DFT results

formula; space group; case; method; remark; result
ordered Mg0.5Cd0.5S0.5Se0.5; R3m; -0.75% strain applied along the [0001] axis; HSE06; -; calculated electronic band gap 2.22 eV
Mg4MnPd5; P4/mmm; -; PBEsol+DMFT; not the ground state; "maximum long-time d-shell magnetic moment in the paramagnetic phase 3.944 μ_B; maximum instantaneous local moment of a d shell 4.018 μ_B"